First-principles data

* SiHI2 adsorbate on Ni-terminated δ-Ni2Si(100) (lattice axes b < a < c): RPBE//rev-vdW-DF2 (remark: the same calculation in rev-vdW-DF2 missed its lab check; some starts fell apart, so it may be short-lived) formation energy (against HI(g), SiH4(g) and H2(g)) -2.77 eV
* gaseous HfMe3⁻, singlet, anion of: trimethylhafnium: ωB97X-D3(BJ) Hirshfeld charge on the Hf atom 0.15 e, Hirshfeld charge on each methyl ligand -0.38 e
* Cu (copper) in #225, substitutional Ge on the Cu site at the (111) intrinsic stacking fault: DFT (r2SCAN) (remark: this method missed its lab check) change in the fault energy per 1% of sites (estimated for a dilute random solution) -8.3 mJ/m²
* amorphous gallium zinc oxide with an atomic Ga:Zn ratio of 1:5, Zn atom (bonded to 4 O; 2.86 Å from the defect) at interstitial H (charge +1; as a hydroxyl; nearest metals Ga at 2.3 Å, Zn at 2.6 Å, Ga at 2.7 Å, Zn at 2.9 Å and Zn at 3.1 Å): DFT (r2SCAN) (remark: such values missed their lab check; a learned potential made the glass) quadrupole coupling C_Q of ⁶⁷Zn 6.6 MHz, field-gradient asymmetry η 0.77
* Si(100) 2×1 with both atoms of every dimer bearing one Cl, etch step (*Ge)2SiCl2 → the surface without it + SiCl2(g) (SiCl2 leaving; once the site has reacted with 1 Cl2; Ge in place of two of the site's Si neighbours), in-plane supercell area: 1.18 nm2: RPBE//r2SCAN+rVV10 (remark: not checked against measurements; includes the strain of a crowded layer) reaction energy (to the adsorbed products, before desorption) -0.51 eV
* amorphous In-Ga-Zn-O (In:Ga:Zn = 4:1:1), O atom (bonded to 3 In; 3.08 Å from the defect) at an O vacancy holding one H (charge -1; as H on metal; the missing O was bonded to 4 In; nearest metals Ga at 1.7 Å, In at 1.7 Å, In at 1.8 Å, In at 3.2 Å and Zn at 3.6 Å): DFT (r2SCAN) (remark: such values missed their lab check; a learned potential made the glass; it may ionize in a larger cell; metals trap two of the electrons, and in HSE06 such forms are almost never as stable as charge +1) quadrupole coupling C_Q of ¹⁷O 4.25 MHz, field-gradient asymmetry η 0.25
* monolayer GeSe in the SnS structure, strained by -2% along zigzag and clamped along armchair, atoms relaxed from a polar structure: HSE06 on r2SCAN+rVV10 geometries (remark: not checked against measurements) valence band maximum relative to the vacuum above (at 0.80 of the way from Γ to X) -4.978 eV, conduction band minimum relative to the vacuum above (at 0.77 of the way from Γ to Y) -3.290 eV
* gaseous InCl2(dmae), name: dichloro(2-dimethylaminoethoxo)indium: ωB97M-V without VV10//ωB97X-D3(BJ) dipole moment 6.52 D
* polar orthorhombic (Pca21) Hf0.5Zr0.5O2 with Gd on 6.25% of the cation sites and compensating vacancies on 1.56% of the O sites, (111) film at -2% biaxial strain, one quasi-random Hf15Zr15Gd2O63 cell, uniform polarization reversal with oxygen crossing the cation planes, through Pbcm: DFT (LDA) (remark: not checked against measurements) switching barrier 128.7 meV per formula unit, energy of the reversed state relative to the start, with the dopants left in place 9.2 meV per formula unit, spontaneous polarization (half the charge switched along c) 64.9 μC/cm²
* amorphous In-Ga-Zn-O (In:Ga:Zn = 1:1:4), Ga atom (bonded to 4 O; 2.67 Å from the defect) at interstitial H (charge +1; as a hydroxyl; nearest metals Zn at 2.5 Å, In at 2.6 Å, Ga at 2.7 Å, In at 2.8 Å and Zn at 2.9 Å): HSE06 on r2SCAN geometries (remark: such values missed their lab check; a learned potential made the glass) quadrupole coupling C_Q of ⁷¹Ga -20.5 MHz
* the gas-phase reaction NH3 + SiCl(OSiH3)3 → HCl + Si(NH2)(OSiH3)3, second reactant: a molecular model of a chloride; surface modeled: silica: CCSD(T)//ωB97X-D3(BJ) (remark: not checked against measurements) reaction enthalpy at 298 K 29.1 kJ/mol
* near-interface Si dangling bond with three O back-bonds at SiO2/Si-strained Si0.75Ge0.25(001), 3.6 Å into the amorphous SiO2 from interface 2, total charge 0, reaction: Si• + HF → Si-F + H: DFT (r2SCAN) (remark: one path at one site in one model; the released atom ends up bonded, not free; not checked against measurements) forward barrier 1.00 eV